Computed values

Compound	System	Functional	Remark	Activation energy in the easiest direction minus the bulk's [eV]	Activation energy in the easiest direction minus the bulk's, plus the segregation energy [eV]
Ru interface diffusion at the Rh(111) ∥ β-Si3N4(0001) CSL interface	25:3 lattice match, 30° rotation, strains of 2% and 2% in Si3N4	PBEsol	the same calculation in r2SCAN missed its lab check; an idealized interface; not relaxed in its magnetic state	-1.08	-1.17
in-plane Cu diffusion along the coincidence interface between Rh(111) and Si-terminated 3C-SiC(111)	4:3 lattice match, 30° rotation, strains of 0.7% and 0.7% in SiC	r2SCAN	this method missed its lab check; an idealized interface; may depend on the cell's width	-0.45	-0.69
Si interface diffusion at the Cu(111) ∥ β-Si3N4(0001) CSL interface	9:1 lattice match, 0° rotation, strains of -0.3% and -0.3% in Si3N4	RPBE	the same calculation in r2SCAN missed its lab check; an idealized interface; may depend on the cell's width	0.10	-0.23
O diffusion along the coincidence-site-lattice interface between Mo(110) and Ta-terminated WC-structured TaN(0001)	15:14 lattice match, 0.4° rotation, strains of 1.4% and -0.7% in TaN	RPBE	the same calculation in r2SCAN missed its lab check; an idealized interface; the path in the bulk is nearly flat, and its top is unsure	1.44	-0.79